Simulation summary

DFT (r2SCAN) run on Au4Ag2Cd3 (C2/m, monoclinic) finished: average bond length from Cd to its 12 closest atoms = 2.962 Å